Task: estimate the r2SCAN result for Ti at the Σ9 (114)[1-10] symmetric tilt grain boundary in bcc W (most stable site, one solute atom per 0.85 nm²).
Answer: shortest Ti-W distance from the solute 2.72 Å, Bader charge of the Ti solute 1.39 e, Hirshfeld magnetic moment of the Ti solute 0.00 μB and Voronoi volume of the Ti solute 20.3 Å³